Simulation summary

Task: estimate the r2SCAN+rVV10 result for the reaction [C7H5O2]* + Ru(tmm)(CO)3 → [C7H5O2]Ru(tmm)(CO)2* + CO (Ru(tmm)(CO)3 = tricarbonyl(trimethylenemethane)ruthenium) at a full inhibitor layer of benzoic acid (bound by PhCOOH + NH2* → C7H5O2* + NH3; 4.3 per nm²), less one molecule per cell, on NH2/NH-terminated amorphous Si3N4 (4.3 NH2/nm², 4.3 NH/nm²) (1.16 nm² periodic slab model) (remark: one patch of a glass that a learned potential made; the slab has a lower form).
Answer: reacting Ru···O separation at the transition state 2.74 Å and reacting Ru···C separation at the transition state 2.74 Å

Task: estimate the r2SCAN+rVV10 result for the reaction RuO4 → RuO3* + O* at a full inhibitor layer of methanesulfonic acid (bound by MeSO3H → CH3SO3* + ½ H2; 5.4 per nm²), less one molecule per cell, on clean Cu(111) surface (1.48 nm² periodic slab model) (remark: the inhibitors move aside, over an unknown barrier; the reference layer relaxed to a lower form).
Answer: reacting Ru···O separation at the transition state 2.78 Å, reacting Ru···Cu separation at the transition state 2.67 Å and reacting O···Cu separation at the transition state 1.88 Å

Task: estimate the r2SCAN+rVV10 result for the reaction RuO4 → RuO3* + O* at a full inhibitor layer of hexanethiol (bound by HexSH → C6H13S* + ½ H2; 5.7 per nm²), less one molecule per cell, on clean Ru(0001) surface (1.57 nm² periodic slab model) (remark: an unconfirmed saddle).
Answer: shorter of the two reacting Ru-O distances at the TS 1.95 Å and longer active Ru-O distance in the transition state 2.43 Å

Task: estimate the r2SCAN+rVV10 result for the reaction Ru(tmm)(CO)3 → Ru(tmm)(CO)2* + CO (Ru(tmm)(CO)3 = tricarbonyl(trimethylenemethane)ruthenium) at a full inhibitor layer of acetylacetone (enol) (bound by Hacac + OH* → C5H7O2* + H2O; 2.0 per nm²) on amorphous TiO2 with 4.1 OH per nm² (1.46 nm² cell) (remark: an unconfirmed saddle; one patch of a glass that a learned potential made).
Answer: reacting Ru···O separation at the transition state 2.66 Å and reacting Ru···C separation at the transition state 2.77 Å

Task: estimate the r2SCAN+rVV10 result for the reaction Ru(tmm)(CO)3 → Ru(tmm)(CO)2* + CO (Ru(tmm)(CO)3 = tricarbonyl(trimethylenemethane)ruthenium) at a full inhibitor layer of tris(dimethylamino)(methyl)silane (bound by SiMe(NMe2)3 + H* → SiC5H15N2* + C2H7N; 1.4 per nm²) on amorphous SiO2 with 4.1×10¹⁴ OH/cm² (1.45 nm² periodic slab model) (remark: one patch of a glass that a learned potential made; the slab has a lower form).
Answer: reacting Ru···O separation at the transition state 2.89 Å and reacting Ru···C separation at the transition state 2.96 Å

Task: estimate the r2SCAN+rVV10 result for the reaction [C2H3O2]* + Ru(tmm)(CO)3 → [C2H3O2]Ru(tmm)(CO)2* + CO (Ru(tmm)(CO)3 = tricarbonyl(trimethylenemethane)ruthenium) at a full inhibitor layer of acetic acid (bound by AcOH + OH* → C2H3O2* + H2O; 6.7 per nm²), less one molecule per cell, on amorphous HfO2 with 6.7×10¹⁴ OH/cm² (1.19 nm² periodic slab model) (remark: an unconfirmed saddle; one patch of a glass that a learned potential made).
Answer: reacting Ru···O separation at the transition state 2.74 Å and reacting Ru···C separation at the transition state 2.73 Å

Q: What does r2SCAN+rVV10 give for the reaction RuO4 → RuO3* + O* at a full inhibitor layer of CF3COOH (bound by CF3COOH → C2O2F3* + ½ H2; 5.6 per nm²), less one molecule per cell, on clean TiN (100) facet (1.78 nm² periodic slab model)?
A: The reacting Ru···O separation at the transition state is 2.66 Å and the reacting O···Ti separation at the transition state is 1.67 Å.

Q: What does r2SCAN+rVV10 give for the reaction [C5H13O2Si]* + Ru(tmm)(CO)3 → [C5H13O2Si]Ru(tmm)(CO)2* + CO (Ru(tmm)(CO)3 = tricarbonyl(trimethylenemethane)ruthenium) at a full inhibitor layer of trimethoxy(propyl)silane (bound by Si(nPr)(OMe)3 + H* → SiC5H13O2* + CH4O; 1.6 per nm²), less one molecule per cell, on amorphous Ta2O5 with 4.7×10¹⁴ OH/cm² (1.27 nm² periodic slab model) (remark: an unconfirmed saddle; one patch of a glass that a learned potential made; the slab has a lower form)?
A: The reacting Ru···O separation at the transition state is 2.70 Å and the reacting Ru···C separation at the transition state is 2.70 Å.